triclinic Zr₃Y₄O₁₂ [P1̄]
functional: HSE06
calculated minimum direct energy gap: 6.01 eV
calculated band gap with SOC: 5.87 eV
mass density: 5.45 g/cm^3
energy above the convex hull of competing phases: -14 meV/atom

cubic Al₆Sr₄O₁₃ [I4̄3m]
functional: HSE06
calculated minimum direct energy gap: 4.96 eV
calculated band gap with SOC: 4.92 eV

orthorhombic GeH₃Cl [Cmc2₁]
functional: HSE06
calculated minimum direct energy gap: 6.03 eV
calculated band gap with SOC: 5.88 eV

tetragonal BeCu₂GeS₄ [I4̄]
functional: HSE06
calculated minimum direct energy gap: 2.45 eV
mass density: 4.03 g/cm^3
energy above the convex hull of competing phases: -13 meV/atom